Computed values

LAK ΔSCF on r²SCAN geometries predicts that an In atom (neighbours O at 2.05, 2.12, 2.14 and 2.26 Å; H at 1.85 Å; nearest metal Zn at 3.09 Å; 1.85 Å from the defect) at an O vacancy holding one H (charge -1; as H on metal; the missing O was bonded to 2 In and 1 Ga; nearest metals Ga at 1.9 Å, In at 2.0 Å, In at 2.2 Å, Zn at 3.3 Å and Zn at 3.4 Å) in underdense amorphous InGaZnO₄ of density 4.75 g/cm³ (remark: not checked against measurements; a learned potential made the glass; the structure isn't a minimum in HSE06; metals trap two of the electrons, and in HSE06 such forms are almost never as stable as charge +1; without the cell's charged background, about 0.2 eV higher per unit of positive charge) has a core-level In 3d binding-energy shift (relative to its element's mean in the defect-free film) of 0.29 eV.
r²SCAN ΔSCF predicts that an In atom (with a share of the trapped electrons; neighbours O at 2.15, 2.19, 2.20 and 2.20 Å; nearest metal Ga at 2.57 Å; 2.91 Å from the defect) at interstitial H (charge -1; as a hydroxyl; nearest metals Ga at 2.3 Å, In at 2.7 Å, Ga at 2.9 Å, In at 2.9 Å and Ga at 2.9 Å) in amorphous In-Ga-Zn oxide (In:Ga:Zn = 2:2:1) (remark: not checked against measurements; a learned potential made the glass; metals trap two of the electrons, and in HSE06 such forms are almost never as stable as charge +1; without the cell's charged background, about 0.2 eV higher per unit of positive charge) has a core-level In 3d binding-energy shift (relative to its element's mean in the defect-free film) of -0.35 eV.
HSE06 ΔSCF on r²SCAN geometries predicts that an In atom (with a share of the trapped electrons; neighbours O at 2.12, 2.15, 2.28, 2.28 and 2.44 Å; nearest metal In at 3.09 Å; 2.09 Å from the defect) at an O vacancy (charge 0; the missing O was bonded to 3 In; nearest metals In at 1.7 Å, In at 2.1 Å, In at 2.3 Å, In at 3.3 Å and In at 4.0 Å) in In₂O₃ in the amorphous phase (remark: not checked against measurements; a learned potential made the glass; the structure isn't a minimum in HSE06; it may ionize in a larger cell) has a core-level In 3d binding-energy shift (relative to its element's mean in the defect-free film) of -0.11 eV.
r²SCAN ΔSCF predicts that an In atom (neighbours O at 2.13, 2.23, 2.24, 2.25, 2.26 and 2.29 Å; nearest metal Ga at 3.34 Å; 2.57 Å from the defect) at interstitial H (charge +1; as a hydroxyl; nearest metals In at 2.6 Å, Zn at 2.6 Å, In at 2.6 Å, In at 2.6 Å and In at 2.7 Å) in a-InGaZnO (In:Ga:Zn = 5:1:3) (remark: not checked against measurements; a learned potential made the glass; without the cell's charged background, about 0.2 eV higher per unit of positive charge) has a core-level In 3d binding-energy shift (relative to its element's mean in the defect-free film) of 0.28 eV.
r²SCAN ΔSCF gives an In atom (with a share of the trapped electrons; neighbours O at 2.01, 2.15, 2.17 and 2.36 Å; nearest metal Ga at 2.63 Å; 1.63 Å from the defect) at an O vacancy holding one H (charge -1; as H on metal; the missing O was bonded to 2 In and 2 Zn; nearest metals Ga at 1.6 Å, In at 1.6 Å, Zn at 2.1 Å, Ga at 3.2 Å and Zn at 3.4 Å) in amorphous In-Ga-Zn oxide (In:Ga:Zn = 3:1:1) (remark: not checked against measurements; a learned potential made the glass; it may ionize in a larger cell; metals trap two of the electrons, and in HSE06 such forms are almost never as stable as charge +1; without the cell's charged background, about 0.2 eV higher per unit of positive charge) a core-level In 3d binding-energy shift (relative to its element's mean in the defect-free film) of -0.78 eV.